First-principles data

## V-Fe-Co compound VFeCo<sub>6</sub> in P-6m2, No. 187
PET-OMat-S (machine-learned potential) results
lowest optical phonon at the zone centre (negative if imaginary): 142.2 cm⁻¹